First-principles data

Crystal & Space group & System & Theory & Remark & Ionization potential (IP) [eV] \\
\hline
SrGeN$_{2}$ & P2$_{1}$/c & (001)-oriented surface, t$_{film}$ = 5.2 Å & r2SCAN+SOC & - & 3.39 \\
Cs$_{2}$ZrCl$_{4}$Br$_{2}$ & C2/m & (001)-oriented surface, t$_{film}$ = 12.2 Å & TM & - & 6.52 \\
Sn$_{2}$GeS$_{2}$Se$_{4}$ & - & bismuth atom occupying a tin lattice site (BiSn) in a sheet, 7.14% Bi doping & HSE06 hybrid DFT & - & 6.43 \\
LaInO$_{3}$ & P6$_{3}$/mmc & (11-20)-oriented surface, t$_{film}$ = 7.6 Å & r2SCAN meta-GGA & - & 5.31 \\
Mg$_{2}$Sc$_{2}$MnS$_{6}$ & - & thin film exposing the (110) face, with a thickness of about 10 Å, orientation given in the ordered crystal's own axes & BLYP & - & 4.43 \\
ScSb$_{5}$Se$_{6}$Te$_{3}$ & Cm & 2D sheet, 1L & r2SCAN+D3(BJ) & doubtful & 4.87 \\
Ga2SeS & P2/m & sheet, 2 layers & rVV10 & - & 5.74 \\
ilmenite-type MgGeO3 & R-3 & (10-11) surface, 4.1 Å film & SCAN & - & 5.62 \\
Hf$_{3}$S$_{3}$Se$_{2}$Te & - & neutral sulfur-on-selenium antisite (SSe) in a sheet, 36-atom supercell & r2SCAN meta-GGA & - & 5.83 \\
CdPbAsP & Cc & (010)-oriented surface, t$_{film}$ = 12.9 Å & r2SCANh & - & 5.31 \\
Ag$_{2}$SiTe$_{3}$ & Imm2 & (010)-oriented surface, t$_{film}$ = 6.5 Å & HSE06 hybrid DFT & - & 4.99 \\
Ca$_{3}$HfZr$_{2}$N$_{6}$ & C2/m & (100)-oriented surface, t$_{film}$ = 7.0 Å & HSEsol & - & 3.79 \\
AgAlSe$_{2}$ & P3m1 & (11-20)-oriented surface, t$_{film}$ = 5.6 Å & HSEsol & - & 6.20 \\
Hg$_{2}$ZnSTe$_{2}$ & I-4m2 & (100)-oriented surface, t$_{film}$ = 8.7 Å & mBEEF & - & 5.38 \\
Lu$_{4}$Hf$_{3}$O$_{12}$ & P-1 & (110)-oriented surface, t$_{film}$ = 7.8 Å & HSE06 hybrid DFT & - & 7.01 \\
LiYF$_{4}$ & I4$_{1}$/a & (001)-oriented surface, t$_{film}$ = 10.7 Å & optB88-vdW & - & 9.04 \\
KZnP & - & thin film exposing the (11-20) face, with a thickness of about 10 Å, orientation given in the ordered crystal's own axes & HSE06 hybrid DFT & - & 4.04 \\
SrTlO$_{2}$Br & P2$_{1}$/m & (010)-oriented surface, t$_{film}$ = 8.7 Å & DFT (PBEsol) & - & 5.54 \\
Sn$_{4}$GeTe$_{5}$ & I4 & (110)-oriented surface, t$_{film}$ = 13.9 Å & DFT (PBEsol) & - & 4.35 \\
InSiTe3 & - & neutral Te vacancy in a sheet, 30-atom cell & DFT-LDA & doubtful & 5.46 \\
Cs$_{3}$VO$_{2}$S$_{2}$ & Imm2 & (100)-oriented surface, t$_{film}$ = 9.8 Å & HISS & - & 5.39 \\
GaAl$_{3}$PSb$_{3}$ & R3m & (11-20)-oriented surface, t$_{film}$ = 10.6 Å & DFT-LDA & - & 5.07 \\
CuSe$_{2}$Cl & P2$_{1}$/c & 2D sheet, 1L & PBEsol+D3 & - & 5.53 \\
CaLa$_{2}$ZrO$_{6}$ & P2$_{1}$/c & (010)-oriented surface, t$_{film}$ = 12.0 Å & r2SCAN+D3(BJ)-ATM & - & 5.56 \\
Mg$_{2}$NF & I4$_{1}$/amd & (001)-oriented surface, t$_{film}$ = 7.5 Å & WC & - & 4.02 \\
BaBePH & P3m1 & (11-20) surface, 17.9 Å film & PBEsol+D3(BJ) & - & 3.72 \\
BaSrNCl & R3m & (11-20)-oriented surface, t$_{film}$ = 15.7 Å & HSE12s & - & 2.87 \\
SrMg$_{2}$As$_{2}$ & P-3m1 & (11-20)-oriented surface, t$_{film}$ = 13.2 Å & DFT-LDA & - & 4.46 \\
VSnPtSe6 & Cm & sheet, 1 layer & r2SCAN+D3(BJ) & doubtful & 5.55 \\
RbKC$_{2}$ & Pnma & (010)-oriented surface, t$_{film}$ = 14.3 Å & r2SCAN meta-GGA & - & 3.69 \\
AuSnSbTe3 & P21/m & (010) surface, 4.3 Å film & r2SCAN meta-GGA & - & 4.97 \\
half-Heusler ZrIrAs & F-43m & (110) surface, 12.9 Å film & HSE12s & - & 4.02 \\